Computed values

| crystal | space group | system | functional | remark | result |
|---|---|---|---|---|---|
| (Zn, Hf)-codoped w-AlN with Zn on 8.33% and Hf on 8.33% of cation sites | - | (0001) layer biaxially strained by +3%, one Al$_{40}$Zn$_4$Hf$_4$N$_{48}$ quasirandom cell, no configurational averaging | PBEsol | not checked against measurements | cell length a 3.264 Å; unit-cell parameter c 4.882 Å |
| BN | F$\bar{4}$3m | interstitial H paired with interstitial H (H$_{\mathrm{i}}$–H$_{\mathrm{i}}$), charge 0, atom: B with 4 N at 1.54 to 1.61 Å, 1.6 Å from the defect | r²SCAN ΔSCF | such values missed their lab check, which had only other elements | ΔBE(B 1s) vs. defect-free bulk 0.25 eV; initial-state contribution to the B 1s core-level shift relative to the perfect crystal 0.36 eV; final-state contribution to the B 1s core-level shift relative to the perfect crystal -0.11 eV |
| an O vacancy with 2 N in place of 2 O beside it near the interface of amorphous HfO2 on amorphous InGaZn4O7 | - | 0.6 Å into the amorphous InGaZn4O7 from interface 1 | HSE06 | one site in one model; this method missed its lab check | Fermi contact coupling of 14N at the atom carrying the most spin, charge state +3 29.2 MHz |
| GaAs (F-43m) at a substitutional C doping level of 6.9×10²⁰ cm⁻³ (Ga-site dopant fraction x = 3.12%) | - | periodic charge-neutral doping, pristine r2SCAN lattice constants, SOC not included | LAK on r²SCAN geometries | not checked against measurements | calculated center of gravity of the in-gap impurity band relative to the valence-band maximum 1.17 eV; calculated lowest energy of the dopant-induced band in the gap, referenced to the top of the valence band 0.56 eV; calculated highest energy of the in-gap dopant band relative to the VB edge 1.32 eV; occupancy of the in-gap impurity band 50 %; C contribution to the impurity band in the band gap 18 %; weight of the in-gap impurity band on the neighbors of C 32 % |
| amorphous Si$_3$N$_4$ with 4.3×10¹⁴ cm⁻² NH$_2$ and 4.3×10¹⁴ cm⁻² NH | - | reaction [C2H3O2]* + Hf(OtBu)4 → OtBu* + [C2H3O2]Hf(OtBu)3 (Hf(OtBu)4 = tetrakis(tert-butoxo)hafnium) at a full inhibitor layer of acetic acid (bound by AcOH + NH2* → C2H3O2* + NH3; 4.3 per nm²), less one molecule per cell,, 1.16 nm² of surface per supercell | r²SCAN+rVV10 | not checked against measurements; its edge-sharing tetrahedra may be unusually reactive; one patch of a glass that a learned potential made; the slab has a lower form | adsorbed-product state energy with respect to the isolated reactants -1.02 eV; overall reaction energy, separated reactants to separated products -0.47 eV |
| GaN | - | Fe replacing Ga paired with a vacancy on the N sublattice (Fe$_{\mathrm{Ga}}$–V$_{\mathrm{N}}$), charge +2, spin 2, about Cs symmetry, nucleus: Ga with 4 N at 1.93 to 1.96 Å, 3.21 Å from the atom with the most spin, mean of 2 alike | DD-PBE0 on HSE06 geometries | the isotropic part lacks core polarization | ⁶⁹Ga isotropic hyperfine coupling 15.1 MHz; anisotropic part (A∥ − a$_{iso}$)/2 of the ⁶⁹Ga hyperfine interaction 1.38 MHz |
| Se interstitial impurity inside a free-standing octahedral (1T) PtSe$_2$ monolayer | - | - | rev-vdW-DF2 | the same atoms are lower as another defect; such values missed their lab check | ε(0/-) − E$_v$ 1.25 eV; E$_c$ − ε(0/-) 0.05 eV; (0/-1) transition level referenced to vacuum -4.61 eV |
| *HCHO → *CH$_2$ + *O over Ni(111) | - | - | RPBE//rev-vdW-DF2 | - | E$_a$ from the adsorbed reactant 0.95 eV; TS energy vs. gas-phase reactant 0.72 eV |
| a free-standing (0001) film of 3 cation layers cut from wurtzite (P63mc) AlN | - | bare, faces named by its polarization as cut | r²SCAN+rVV10 | not checked against measurements; the film left that phase as it relaxed, and what it became depends on the search | mean bond length of nitrogen with 3 cation neighbours on the negatively polarised face 1.79 Å; avg. N Bader charge (bound to 3 cations, negative polar face) -2.40 e |
| adatom of O on free-standing puckered monolayer SnS | - | - | rev-vdW-DF2 | one charge is never the lowest in HSE06 (negative U); an unsure charge correction; such values missed their lab check | ε(2+/+) − E$_v$ -0.42 eV; E$_c$ − ε(2+/+) 1.93 eV; (+2/+1) transition level referenced to vacuum -5.21 eV |
| one Ag atom on free-standing monolayer 1H-WSe2 with a vacancy of one W and three of its Se neighbours (cut from the upper face) | - | where it lands from above, in a periodic sheet of 77 atoms | r²SCAN+rVV10 | - | absolute HOMO level on the vacuum scale, atom side -4.88 eV; E$_{LUMO}$ − E$_{vac}$ (atom side) -4.52 eV |
| 4H-SiC | P63mc | vacancy of C, on the quasi-cubic site of C, net spin 1 μB at charge +1 and 0 μB at charge 0, in a metastable form at charge 0 | HISS | a lower electronic state was found; from an extrapolated curve; such barriers missed their lab check, and real ones can be far lower | height of the crossing point above the initial-state minimum in the configuration coordinate diagram, electron capture at q = +1 0.32 eV |
| monoclinic HfO$_2$ | - | interstitial N (N$_{\mathrm{i}}$), charge -1, at a 3-fold site of O, C1 symmetry, local vibrational mode: the only one, mainly a stretch of O-N | HSE06 at r²SCAN's lattice | its lab check passed, but had no case like this; the structure may be metastable in r2SCAN | harmonic vibrational frequency 942 cm⁻¹ |
| amorphous oxide with a metal composition of In:Ga:Zn = 1:2:1 | - | O atom (neighbours Ga at 1.86 Å (which has 5 O), Zn at 1.88 Å (4 O), In at 2.20 Å (5 O); 3.08 Å from the defect) at an O vacancy (charge 0; the missing O was bonded to 3 In; nearest metals In at 1.8 Å, In at 2.0 Å, In at 2.6 Å, Ga at 3.4 Å and Ga at 4.0 Å) | r²SCAN with half a core hole | such values missed their lab check; a learned potential made the glass; includes a lasting rearrangement of the glass | ΔE$_{onset}$ (O K-edge XAS, relative to the same atom without the defect) -0.32 eV; O K-edge absorption centroid shift relative to the same atom without the defect -0.01 eV |
| Pt(PF$_3$)$_2$* → Pt(PF$_3$)* + PF$_3$* on Si-terminated PtSi(011) (lattice parameters b < a < c) | - | - | RPBE//rev-vdW-DF2 | this method puts whole depositions too far uphill | energy change of the surface reaction, each species adsorbed on its own 0.62 eV |
| (3-dimethylaminopropyl)dimethylindium adsorbed on fluorinated bixbyite In2O3(111), with 10.1 F per nm² | - | coverage 0.56 per nm², intact | r²SCAN+rVV10 | partly dissociated, with a bond stretched by over 18%; one of several forms of this termination; a bond of the surface opens | deformation energy of the substrate 2.90 eV; ΔE$_{def}$ of the adsorbate 4.06 eV; E$_{int}$ between the deformed adsorbate and surface -9.39 eV; change in nonlocal dispersion energy on adsorption -0.60 eV |
| bare W(110) | - | reaction Ta(NMe2)5 → Ta(NMe2)4* + NMe2* (Ta(NMe2)5 = pentakis(dimethylamido)tantalum) at a full inhibitor layer of aniline (bound by aniline → C6H6N* + ½ H2; 2.0 per nm²), 1.48 nm² cell | r²SCAN+rVV10 | not checked against measurements; a product has no bond to the surface, and might desorb | adsorbed-product state energy with respect to the isolated reactants -0.70 eV |
| gas-phase dissociative ionization e⁻ + SiMe(OMe)2 → Si(OMe)2 + CH3⁺ + 2 e⁻ | - | - | r²SCAN-D4//ωB97X-D3(BJ) | not checked against measurements | thermochemical reaction threshold ΔE(0 K) 11.94 eV |
| Cu2O(100) with 5.6 bridging OH per nm² (a model of copper's native oxide) | - | inhibitor layer of ethanol (bound by EtOH + OH* → C2H5O* + H2O), 1.43 nm² cell | rev-vdW-DF2//r²SCAN+rVV10 | r2SCAN+rVV10 missed its lab check on layers' densities and losses | stepwise reaction energy per added molecule for a coverage increase from 4.2 to 4.9 molecules/nm² -0.13 eV; stepwise reaction energy per added molecule for a coverage increase from 4.9 to 5.6 molecules/nm² -0.16 eV |
| a 4-atom Mn cluster on bare TiN(111), ending in Ti | - | lowest form found, unreacted with the surface | r²SCAN+rVV10 | this method missed its lab check; the slab's magnetism may be an artefact | average adatom–adatom binding energy per atom of the cluster, isolated-adatom reference (positive = attractive) 0.31 eV; detachment energy of one atom to an isolated adatom 0.38 eV; binding energy per atom relative to free atoms (positive = bound) 3.36 eV; fragmentation energy into adsorbed clusters of 2 and 2 atoms 1.35 eV |
| LuNi$_2$Ge$_2$ | I4/mmm | - | RPBE + Boltzmann transport | the same calculation in r2SCAN missed its lab check | ρ$_{ph}$ along the a axis at 295 K 33.4 μΩ cm; c-axis phonon-limited resistivity at 295 K 16.9 μΩ cm; orientationally averaged phonon-limited resistivity at 295 K 25.2 μΩ cm |
| (111) surface of silicon with every outermost atom terminated by a single hydrogen atom | - | etch step (*Si)GeI3 → *SiI + GeI2(g) (GeI2 leaving), simulation box with 1.15 nm² in-plane area | r²SCAN+rVV10 | this method missed its lab check on desorption | reaction energy to separated products 0.75 eV |
| InAs | F-43m | intrinsic stacking fault on (111), under 2% compressive biaxial strain in the plane | HSE06 on r²SCAN geometries | not checked against measurements | fault energy per unit area 21.2 mJ/m² |
| amorphous InGaZnO$_4$ with an areal OH density of 6.9 groups/nm² | - | reaction O-H* + O-Hf(NEtMe)3* → (O)2Hf(NEtMe)2* + HNEtMe (later ligand exchange; following O-H* + Hf(NEtMe)4 → O-Hf(NEtMe)3* + HNEtMe; the grafted Hf is bonded to two O of the surface), slab model with a 1.16 nm² lateral cell | r²SCAN+rVV10 | not checked against measurements; may be largely strain; one patch of a glass that a learned potential made; other bonds change too | reaction energy to the separated products 2.31 eV; energy of desorption of the gaseous product 2.41 eV |